{"formula": "C30H36Br2N2O4", "sg": "P-1", "case": "at 1.5 GPa", "xc": "r2SCAN+D3(BJ)", "lowest q = 0 optical phonon frequency ν_opt (minus sign if imaginary) [1/cm]": 36.46}
{"formula": "titanium disulphide (TiS2)", "case": "nanosheet", "xc": "LDA", "lowest q = 0 optical phonon frequency ν_opt (minus sign if imaginary) [1/cm]": 163.0}
{"formula": "Cd3Hg2ZnTe6", "sg": "Cm", "xc": "PET-MAD-S 1.6 (machine-learned potential)", "lowest q = 0 optical phonon frequency ν_opt (minus sign if imaginary) [1/cm]": 19.25}
{"formula": "LaMnNP", "sg": "P4/nmm", "xc": "MACE-MPA-0 (machine-learned potential)", "lowest q = 0 optical phonon frequency ν_opt (minus sign if imaginary) [1/cm]": 96.33}
{"formula": "orthorhombic Co2Ru3Ni", "sg": "Amm2, no. 38", "xc": "SevenNet-l3i5 (machine-learned potential)", "lowest q = 0 optical phonon frequency ν_opt (minus sign if imaginary) [1/cm]": 74.24}
{"formula": "PdCoSn6", "sg": "R-3", "xc": "PBEsol", "lowest q = 0 optical phonon frequency ν_opt (minus sign if imaginary) [1/cm]": 14.94}
{"formula": "LuIrAl", "sg": "P-62m", "case": "-1.2% biaxial strain in the (0001) plane", "xc": "PET-OMAD-S (machine-learned potential)", "lowest q = 0 optical phonon frequency ν_opt (minus sign if imaginary) [1/cm]": 77.79}
{"formula": "monoclinic Ga2Ag3", "sg": "C2/m, no. 12", "xc": "PBEsol", "lowest q = 0 optical phonon frequency ν_opt (minus sign if imaginary) [1/cm]": -57.40}
{"formula": "Ti3Co3GeSi2", "sg": "P-6", "xc": "SevenNet-0 (machine-learned potential)", "lowest q = 0 optical phonon frequency ν_opt (minus sign if imaginary) [1/cm]": 91.58}
{"formula": "monoclinic Co2Mn13", "sg": "C2/m, no. 12", "xc": "PET-OMat-S (machine-learned potential)", "lowest q = 0 optical phonon frequency ν_opt (minus sign if imaginary) [1/cm]": 121.3}
{"formula": "monoclinic MoRu4Nb", "sg": "C2/m, no. 12", "xc": "MACE-MPA-0 (machine-learned potential)", "lowest q = 0 optical phonon frequency ν_opt (minus sign if imaginary) [1/cm]": -72.70}
{"formula": "orthorhombic Pb2NiY", "sg": "Cmcm, no. 63", "xc": "MACE-MPA-0 (machine-learned potential)", "lowest q = 0 optical phonon frequency ν_opt (minus sign if imaginary) [1/cm]": -37.16}
{"formula": "tetragonal Ga2InBAs4", "sg": "P-4m2, no. 115", "xc": "MACE-MPA-0 (machine-learned potential)", "lowest q = 0 optical phonon frequency ν_opt (minus sign if imaginary) [1/cm]": 47.16}
{"formula": "monoclinic Pt3Fe8Pd", "sg": "P2/m, no. 10", "xc": "PET-OMat-S (machine-learned potential)", "lowest q = 0 optical phonon frequency ν_opt (minus sign if imaginary) [1/cm]": 52.42}
{"formula": "monoclinic magnesium antimonate (MgSb2O6)", "sg": "C2/m, no. 12", "xc": "CHGNet 0.3.0+D3(BJ) (machine-learned potential)", "lowest q = 0 optical phonon frequency ν_opt (minus sign if imaginary) [1/cm]": -42.13}
{"formula": "C5H10N10S2", "sg": "P-1", "xc": "rVV10", "lowest q = 0 optical phonon frequency ν_opt (minus sign if imaginary) [1/cm]": 29.85}
{"formula": "monoclinic Bi2Mg3S2Cl8", "sg": "C2/m, no. 12", "xc": "SevenNet-l3i5+D3(BJ) (machine-learned potential)", "lowest q = 0 optical phonon frequency ν_opt (minus sign if imaginary) [1/cm]": -64.93}
{"formula": "hexagonal InSr2", "sg": "P-62m, no. 189", "xc": "PBEsol", "lowest q = 0 optical phonon frequency ν_opt (minus sign if imaginary) [1/cm]": 40.03}
{"formula": "cubic W5Nb3", "sg": "Im-3m, no. 229", "xc": "PBEsol", "lowest q = 0 optical phonon frequency ν_opt (minus sign if imaginary) [1/cm]": 143.7}
{"formula": "Pd6Cu2B", "sg": "Fm-3m", "xc": "PBEsol", "lowest q = 0 optical phonon frequency ν_opt (minus sign if imaginary) [1/cm]": -48.67}
{"formula": "tetragonal Pd3RhHf2", "sg": "P4mm, no. 99", "xc": "PET-MAD-S 1.6 (machine-learned potential)", "lowest q = 0 optical phonon frequency ν_opt (minus sign if imaginary) [1/cm]": 74.21}
{"formula": "orthorhombic Pt3RhRuLa", "sg": "Imma, no. 74", "xc": "PBEsol", "lowest q = 0 optical phonon frequency ν_opt (minus sign if imaginary) [1/cm]": 46.02}
{"formula": "monoclinic C3H9Br2IS", "sg": "C2/c, no. 15", "case": "at 2 GPa", "xc": "PBEsol", "lowest q = 0 optical phonon frequency ν_opt (minus sign if imaginary) [1/cm]": 17.09}
{"formula": "tetragonal B7N4P3", "sg": "I-4m2, no. 119", "xc": "PET-MAD-S 1.6 (machine-learned potential)", "lowest q = 0 optical phonon frequency ν_opt (minus sign if imaginary) [1/cm]": 195.0}
{"formula": "orthorhombic GaCo6Cu5", "sg": "Cmmm, no. 65", "xc": "PBEsol", "lowest q = 0 optical phonon frequency ν_opt (minus sign if imaginary) [1/cm]": 132.8}
{"formula": "tetragonal Pt2Hf", "sg": "I4/mmm, no. 139", "xc": "PET-OMAD-S (machine-learned potential)", "lowest q = 0 optical phonon frequency ν_opt (minus sign if imaginary) [1/cm]": 94.34}
{"formula": "trigonal Ir3MnSc2", "sg": "P-3m1, no. 164", "xc": "PET-OMat-S (machine-learned potential)", "lowest q = 0 optical phonon frequency ν_opt (minus sign if imaginary) [1/cm]": 111.5}
{"formula": "tetragonal Co3ZrHf2", "sg": "P4/mmm, no. 123", "xc": "MACE-MPA-0 (machine-learned potential)", "lowest q = 0 optical phonon frequency ν_opt (minus sign if imaginary) [1/cm]": 56.21}
{"formula": "tetragonal BiGd4SbS4", "sg": "P4/mmm, no. 123", "xc": "MACE-MPA-0 (machine-learned potential)", "lowest q = 0 optical phonon frequency ν_opt (minus sign if imaginary) [1/cm]": -38.61}
{"formula": "tetragonal Al2Ni3Mn", "sg": "P4/mmm, no. 123", "xc": "SevenNet-l3i5 (machine-learned potential)", "lowest q = 0 optical phonon frequency ν_opt (minus sign if imaginary) [1/cm]": 97.67}
{"formula": "monoclinic Al5GaP4Sb2", "sg": "Cm, no. 8", "xc": "PET-OMAD-S+D3(BJ) (machine-learned potential)", "lowest q = 0 optical phonon frequency ν_opt (minus sign if imaginary) [1/cm]": 44.14}
{"formula": "cubic CoTi7", "sg": "Pm-3, no. 200", "xc": "MACE-MPA-0 (machine-learned potential)", "lowest q = 0 optical phonon frequency ν_opt (minus sign if imaginary) [1/cm]": 93.18}